We ran HSE06 on a rhombohedral LaCaPTe(11-20) slab [R3m] (slab thickness = 15.1 Å) and found that its valence band maximum below the vacuum level is 4.29 eV.
When a free-standing 2D crystal of trigonal Ag₂TeI₆ [P-31m] (N = 2 layers) is calculated with HSE06+D3, the valence band maximum below the vacuum level is 6.50 eV.
We ran WC on an orthorhombic Sn₂BaO₃(001) slab [Imma] (slab thickness = 15.4 Å) and found that its valence band maximum below the vacuum level is 4.10 eV.
We ran rVV10 on a free-standing 2D crystal of monoclinic SnGeSe₃ [P2₁/c] (1-layer) and found that its valence band maximum below the vacuum level is 5.44 eV.
We ran PBEsol on the (11-20) surface of MgZn2O3 [P-3m1] (9.0 Å film) and found that its valence band maximum below the vacuum level is 4.96 eV.
We ran r²SCAN+D3(BJ) on a free-standing 2D crystal of rhombohedral NiPSe₃ [R-3] (1-layer) (remark: not the ground state) and found that its valence band maximum below the vacuum level is 5.21 eV.
We ran BLYP on an orthorhombic KCO₂H(100) slab [Cmcm] (slab thickness = 11.7 Å) and found that its valence band maximum below the vacuum level is 6.65 eV.
We ran SCAN+rVV10 on a sheet of CoAlCl6 and found that its valence band maximum below the vacuum level is 7.77 eV.
We ran PBEsol on a tetragonal Cs₅HF₄(110) slab [I4/m] (slab thickness = 13.4 Å) and found that its valence band maximum below the vacuum level is 3.11 eV.
We ran HISS+SOC on an orthorhombic ordered Mg₀.₅Cd₀.₅S(010) slab [Pmc2₁] (slab thickness = 14.1 Å) and found that its valence band maximum below the vacuum level is 7.38 eV.
When a B-Ta₂O₅(001) slab (slab thickness = 5.4 Å) is calculated with HSE06, the valence band maximum below the vacuum level is 8.53 eV.
We ran r2SCAN on the (010) surface of MgF2 [Pbcn] (8.3 Å film) and found that its valence band maximum below the vacuum level is 9.04 eV.